crystal & space group & method & result \\
\hline
CsLiSnCl6 & P312 & MACE-MPA-0+D3(BJ) (machine-learned potential) & GH 6.42 GPa; VRH-averaged elastic modulus E 16.77 GPa; elastic stiffness c11 29.00 GPa; elastic stiffness c12 12.63 GPa; elastic stiffness c13 9.91 GPa; elastic stiffness c33 15.27 GPa \\
V₂Mn₃O₈ & P1̄ & CHGNet 0.3.0 (machine-learned potential) & GH 9.97 GPa; VRH-averaged elastic modulus E 27.04 GPa; Poisson's ratio νH in the Hill approximation 0.355; polycrystalline longitudinal elastic wave velocity vl 3.494 km/s; vt (polycrystal) 1.654 km/s; Debye temperature ΘD from the average sound velocity 230.8 K \\
Al₃GaAsP₂Sb & Amm2 & MACE-MPA-0 (machine-learned potential) & GH 36.93 GPa; VRH-averaged elastic modulus E 95.42 GPa; highest Γ-point phonon frequency of the simulation cell 385.0 cm-1; GaAl₃As₃Sb–GaAl₃P₃Sb mixing energy (Amm2 endmembers as reference) -0.978 meV atom⁻¹; Poisson's ratio νH in the Hill approximation 0.292; Vickers hardness predicted by an empirical model 5.576 GPa \\
In2Te5(I) & Cc & PET-OMat-S+D3(BJ) (machine-learned potential) & GH 8.91 GPa; VRH-averaged elastic modulus E 23.31 GPa; Poisson's ratio νH in the Hill approximation 0.309 \\